Within HSE06 hybrid DFT, V on Si's site with added H near the interface of nitrided SiO2 on the polar faces of 4H-SiC (3.1 Å into the 4H-SiC from interface 1, the Si face, (0001), of 4H-SiC against nitrided SiO2) (remark: one site in one model; not checked against measurements) is found to have a binding energy (positive if bound) relative to interstitial H 4.9 Å into the 4H-SiC, Fermi level at the VBM of 4H-SiC of 1.09 eV, a dissociation energy to interstitial H 4.9 Å inside the 4H-SiC, Fermi level at the middle of the 4H-SiC band gap of 1.43 eV and a binding energy of H (positive for bound) referenced to the H interstitial 4.9 Å deep in 4H-SiC, EF at the conduction-band minimum of 4H-SiC of 0.55 eV.